1. In$_2$PAs in Pmn2$_1$, orthorhombic, +1% uniaxial strain along [100]: DFT (PBE) average volume per atom 28 Å³/atom
2. KTiSSe in Pmm2, orthorhombic: DFT-LDA average volume per atom 28 Å³/atom